With HSE06, we obtain for a (010)-oriented surface of monoclinic Se1 Te2 Zn3 (Cc, no. 9) (18.8 Å slab) a ⟨dNN⟩ of 2.517 Å, a distance between the top and bottom atomic planes of the slab of 17.40 Å and a minimum atomic pair distance r_min of 2.406 Å.

With PBEsol+SOC, we obtain for the neutral V(Mg) defect (next to 1 S and 3 Te) in rhombohedral Mg2 S1 Te1 (R3m, no. 160) (calculated in a cell of 64 atoms) a total spin moment ms of the cell of 0.006 μB and a maximum spin magnetic moment on a single atom of 0.000 μB.

Calculations on monoclinic Hf2 Se8 Sn1 V1 (P2/m, no. 10) with r2SCAN+D3(BJ) (remark: not the ground state; doubtful) yield an electronic DOS in a window of about ±0.4 eV centered on the Fermi energy of 0.297 states/eV per atom.

With PET-OMat-S (machine-learned potential), we obtain for the (010) surface of Sc2Se3 (P21/m) (3.8 Å film) an E_surf of 0.38 J m-2.